Computed values

compound & space group & system & functional & remark & result & experimental value \\
\hline
intermetallic Pd7In (100) & I4/mmm, no. 139 & 9.8 Å thick layer & HSE06 & - & vacuum work function 4.92 eV & - \\
actinium yttrium thallium selenide AcYTl2Se4 & P2/m, no. 10 & indium substituting for thallium (In_{Tl}) (site 1 of 2), 1 of 8 replaced & r2SCAN & - & cell length a 7.576 Å; length of lattice vector b 4.362 Å; unit-cell edge length c 8.101 Å; average distance from the dopant site to its 6 nearest neighbors 3.274 Å; relative change in volume per atom -0.257 % & - \\
magnesium zinc oxide MgZnO2 & P63mc, no. 186 & neutral vacancy on the zinc sublattice (V_{Zn}), 32-atom cell, μi = μi(pure element) & SevenNet-l3i5 (machine-learned potential) & - & defect formation enthalpy ΔHf 5.49 eV & - \\
strontium rhodium silver antimonide Sr2Rh4AgSb3 & P-4m2, no. 115 & palladium substituting for rhodium (Pd_{Rh}) (site 1 of 3), 1 of 16 replaced & r2SCAN & - & cell length a 4.489 Å; unit-cell edge length c 10.76 Å; average distance from the dopant site to its 4 nearest neighbors 2.674 Å; relative change in volume per atom 0.661 % & - \\
CaMg6Y2 & P-31m & neutral Mg vacancy, 54-atom cell & r2SCAN & - & density of electronic states g(E) within roughly 0.4 eV on either side of the Fermi level 0.826 states/eV per atom & - \\
intermetallic LaHf2Ir2 (100) & I4/mmm, no. 139 & 8.9 Å thick layer & PBEsol & - & vacuum work function 3.74 eV & - \\
intermetallic LaZrCu & Cmcm, no. 63 & - & r2SCAN+SOC & - & density of electronic states g(E) within roughly 0.2 eV on either side of the Fermi level 0.938 states/eV per atom & - \\
intermetallic TiMn2Pt3 & Cmmm, no. 65 & - & r2SCAN & not the ground state; doubtful & frequency of the lowest Γ-point optical mode (negative values denote imaginary frequencies) 73.78 cm⁻¹ & - \\
manganese bismuth oxide MnBiO4 & - & (110)-oriented slab, roughly 8 angstroms thick, using the ordered phase's crystallographic axes, outermost oxygen atoms replaced by selenium & r2SCAN & - & vacuum work function 5.54 eV & - \\
intermetallic Co6AgCu7 & Amm2, no. 38 & - & LDA & doubtful: it includes the strain energy of another functional's geometry & E_form 0.16 eV per atom & - \\
BrO4Rb & Pnma, no. 62 & neutral vacancy on the oxygen sublattice (V_{O}) (site 1 of 3), 48-atom cell, μi = μi(pure element) & vdW-DF-C09 & doubtful: it includes the strain energy of another functional's geometry & defect formation enthalpy ΔHf -0.79 eV & - \\
thallium indium titanium chloride Tl2InTiCl6 & R-3, no. 148 & - & LDA & - & magnetic moment per atom 0.10 μB per atom & - \\
potassium sodium phosphide KNa2P & Pmmn, no. 59 & - & PBEsol & - & bulk modulus B0 17 GPa & - \\
Br4Fr5I (100) & Immm, no. 71 & 5.2 Å thick layer & PBEsol & - & conduction band minimum below the vacuum level 1.67 eV & - \\
AsLa4Te3 (10-10) & R-3m, no. 166 & 3.8 Å thick layer & HSE06 & - & calculated E_gap 0.00 eV & - \\
S3Se2Sn6 & C2, no. 5 & - & r2SCAN & - & crystallographic density Dx 5.578 g cm⁻³; average nearest-neighbor distance ⟨dNN⟩ 2.707 Å; cell length a 7.168 Å; length of lattice vector b 12.97 Å; unit-cell edge length c 6.718 Å; β (conventional cell) 112.9 ° & - \\
lithium chloride (LiCl) & F-43m, no. 216 & (110)-oriented surface, 15.4 Å thick layer & LAK & - & calculated lowest direct bandgap 6.564 eV & bulk LiCl (NaCl structure, Fm-3m): band gap 9.4 eV \\
hafnium cobalt tin antimonide Hf8Co4Sn3Sb & Cm, no. 8 & - & HSE06 & doubtful: it includes the strain energy of another functional's geometry & E_form -0.29 eV per atom & - \\
Br5IIr2 & P1, no. 1 & - & HSE06 & - & CBM effective mass 0.95 mₑ & - \\
FH2K2Rb (110) & I4/mmm, no. 139 & 11.2 Å thick layer & LDA & - & ionisation energy 3.57 eV & - \\
intermetallic Pt7Ag5 & Pmm2, no. 25 & neutral vacancy on the platinum sublattice (V_{Pt}) (site 2 of 5), in the platinum-rich limit, using a cell of 36 atoms & MACE-MPA-0 (machine-learned potential) & - & defect formation enthalpy ΔHf 0.80 eV & - \\
HfZr2PtAu2Al3 & Amm2 & In substituting for Au, 1 in 8 & r2SCAN & - & cell length a 4.123 Å; length of lattice vector b 11.70 Å; unit-cell edge length c 6.810 Å; average distance from the dopant site to its 9 nearest neighbors 2.880 Å; relative change in volume per atom 0.760 % & - \\
hafnium titanium niobium nitride HfTi2NbN4 & P4mm, no. 99 & neutral vacancy on the titanium sublattice (V_{Ti}) (site 1 of 2), 32-atom cell, μi = μi(pure element) & HSE06 & doubtful: it includes the strain energy of another functional's geometry & defect formation enthalpy ΔHf 2.57 eV & - \\
intermetallic Yb2Pd3Ir & R-3m, no. 166 & - & r2SCAN & 4f levels left out & calculated E_gap 0.00 eV & - \\